[B3LYP-D4/C-PCM] intermediate in the aqueous cleavage of the Si-C bond of SiF3-CH2Cl (a cluster model of a low-k film, as made or after a plasma) by HF, 3 further explicit waters, etchant at 1 mol/L, associative path; at this point: adduct: silicon–carbon separation along the bond to the leaving group = 1.914 Å, d(Si–O) of the new bond = 2.035 Å, ∠(new ligand–central atom–leaving group) = 177 °
[B3LYP-D4/C-PCM] the second transition state in the aqueous cleavage of the Si-C bond of SiF3-C≡CH (a cluster model of a low-k film, as made or after a plasma) by OH⁻, 3 further explicit waters, etchant at 1 mol/L, associative path; at this point: Si-C breaks: silicon–carbon separation along the bond to the leaving group = 2.940 Å, absolute value of the imaginary frequency = 142 1/cm
[ωB97X-D3(BJ)] saddle point for gas-phase formation of CH3GeH2SiH(CH3)CH3 from SiH(CH3)3 and GeH2 by insertion, singlet PES: bond-breaking Si···C distance = 2.24 Å, Mayer bond order (MBO) of the Si–C bond being broken = 0.53, Si···Ge separation in the nascent bond = 2.43 Å, Mayer bond order between the bond-forming Si and Ge atoms = 0.74, Ge···C separation in the nascent bond = 2.26 Å, Mayer bond order between the bond-forming Ge and C atoms = 0.60
[B3LYP-D4/C-PCM] the second intermediate in the aqueous cleavage of the Si-C bond of SiF3-CH3 (a cluster model of a low-k organosilicate) by F⁻, 6 further explicit waters, etchant at 1 mol/L, associative path; at this point: adduct: silicon–carbon separation along the bond to the leaving group = 1.898 Å, d(Si–O) of the new bond = 1.966 Å, ∠(new ligand–central atom–leaving group) = 179 °
[B3LYP-D4/C-PCM] the second transition state in the aqueous cleavage of the Si-C bond of Si(OH)3-CH2Si(OH)3 (a cluster model of SiC or SiCO) by water, 3 further explicit waters, in pure water, associative path; at this point: Si-C breaks and 3 H transfers: silicon–carbon separation along the bond to the leaving group = 2.802 Å, absolute value of the imaginary frequency = 184 1/cm
[ωB97X-D3(BJ)] the transition state of the gas-phase ligand exchange PtH(CH3)(cod) + SiH4 → PtH2(cod) + SiH3CH3, singlet path, step 2 of 2; cod: 1,5-cyclooctadiene: Si–C distance (bond formed in the reaction) = 2.10 Å, Mayer bond order of the Si–C bond formed in the reaction = 0.75
[ωB97X-D3(BJ)] product complex of the gas-phase reaction Hf(N(CH3)2)3Cp + SiH(NH2)3 → HfH(N(CH3)2)3 + Si(NH2)3(cyclo[CHCHCHCHCH]), singlet; second reactant: a molecular model of a hydride on nitride; surface modeled: silicon nitride: Si–C distance (bond formed in the reaction) = 2.01 Å, Mayer bond order of the Si–C bond formed in the reaction = 0.84
[ωB97X-D3(BJ)] the transition state of the gas-phase ligand exchange Pt(CH3)3Cp + SiH3N(CH3)2 → Pt(N(CH3)2)(CH3)2Cp + SiH3CH3, singlet path: Si···C separation in the nascent bond = 2.11 Å, Mayer bond order between the bond-forming Si and C atoms = 0.73
[B3LYP-D4/C-PCM] first transition state in the aqueous cleavage of the Si-C bond of Si(OH)2-CH2 in the ring Si(OH)2CH2(SiH2CH2) (a cluster model of SiC or SiCO) by HF, 3 further explicit waters, etchant at 1 mol/L, associative path; at this point: Si-F forms and H transfer: silicon–carbon separation along the bond to the leaving group = 1.886 Å, absolute value of the imaginary frequency = 222 1/cm, interatomic distance r(Si-F) for the developing bond = 2.207 Å, ∠(forming bond, bond to LG) = 84 °
[ωB97X-D3(BJ)] saddle point for the gas-phase WH(CH3)5 + SiH4 → WH2(CH3)4 + SiH3CH3 ligand-exchange reaction, singlet PES: Si···C separation in the nascent bond = 1.99 Å, Mayer bond order between the bond-forming Si and C atoms = 0.84
[ωB97X-D3(BJ)] homogeneous gas reaction in which SiHCl3 and In(CH3)3 swap ligands to yield SiHCl2CH3 and In(CH3)2Cl: length of the newly formed Si–C bond in the first product = 1.85 Å, MBO(Si–C) for the new bond in the first product = 1.15, charge on Si in the first product from Hirshfeld population analysis = 0.36 e, new In–Cl bond length in the second product = 2.36 Å, Mayer bond order of the new In-Cl bond in the second product = 0.92, Hirshfeld (stockholder) charge on the second product's In atom = 0.62 e
[ωB97X-D3(BJ)] transition state of the gas-phase reaction Hf(CH3O)(MeCp)2(CH3) + cyclo[OSiH2OSiH2OSiH2] → Hf(OSiH2OSiH2OSiH2CH3)(CH3O)(MeCp)2, singlet path; second reactant: a molecular model of a siloxane ring of three Si; surface modeled: silica: Si···C separation in the nascent bond = 2.38 Å, Mayer bond order between the bond-forming Si and C atoms = 0.44
[B3LYP-D4/C-PCM] intermediate in the aqueous oxidation of the Si-C bond of Si(OSiH3)(OH)2-CH3 (a cluster model of a low-k organosilicate) by HO2⁻, 3 further explicit waters, etchant at 1 mol/L, multistep oxidation; at this point: adduct: silicon–carbon separation along the bond to the leaving group = 1.876 Å
[ωB97X-D3(BJ)] the reactant complex of the gas-phase reaction RuCp2 + Si(NH2)(OSiH3)3 → Ru(NH2)Cp + Si(OSiH3)3(cyclo[CHCHCHCHCH]), singlet; second reactant: a molecular model of an amino group on oxide; surface modeled: silicon oxynitride: Si–C distance (bond formed in the reaction) = 3.83 Å, Mayer bond order of the Si–C bond formed in the reaction = 0.00
[ωB97X-D3(BJ)] the reactant complex of the gas-phase ligand exchange Al(CH3)2Cl + SiH(CH3)3 → AlH(CH3)Cl + Si(CH3)4, singlet: Si–C distance (bond formed in the reaction) = 3.89 Å, Mayer bond order of the Si–C bond formed in the reaction = 0.00
[ωB97X-D3(BJ)] the reactant complex of the gas-phase reaction Ru(C2H5)Cp(CO)2 + Si(NH2)(OSiH3)3 → Ru(NH2)Cp(CO)2 + Si(OSiH3)3(CH2CH3), singlet; second reactant: a molecular model of an amino group on oxide; surface modeled: silicon oxynitride: Si–C distance (bond formed in the reaction) = 5.50 Å, Mayer bond order of the Si–C bond formed in the reaction = 0.00
[ωB97X-D3(BJ)] transition state of the gas-phase reaction CoCp2 + Si(NH2)4 → Co(NH2)Cp + Si(NH2)3(cyclo[CHCHCHCHCH]), doublet path; second reactant: a molecular model of an amino group; surface modeled: silicon nitride (remark: another of the model's groups binds in the highest saddle, which may lie too low): Si···C separation in the nascent bond = 2.48 Å, Mayer bond order between the bond-forming Si and C atoms = 0.40
[ωB97X-D3(BJ)] saddle point for the gas-phase Sn(CH3)4 + SiH2Cl2 → Sn(CH3)3Cl + SiH2ClCH3 ligand-exchange reaction, singlet PES: Si···C separation in the nascent bond = 2.05 Å, Mayer bond order between the bond-forming Si and C atoms = 0.74
[B3LYP-D4/C-PCM] second intermediate in the aqueous cleavage of the Si-C bond of Si(OH)F2-CH2SiH3 (a cluster model of SiC or SiCO) by two HF, 3 further explicit waters, etchant at 1 mol/L, its parts already together, associative path; at this point: adduct: silicon–carbon separation along the bond to the leaving group = 1.897 Å